[r2SCAN+rVV10] ordered Hg0.5Zn0.5Se [#115]: E_form = -0.5 eV atom⁻¹